Simulation summary

formula  symmetry  case  theory  average high-frequency dielectric constant  orientationally averaged refractive index in the long-wavelength limit
VAlO4  Cmcm, orthorhombic  fixed ScVO4 cell  GAM  3.903  1.976